DFT results

Formula & Symmetry & Theory & Theoretical band gap [eV] \\
\hline
RhPtAs & F$\bar{4}$3m & r2SCAN & 0.00 \\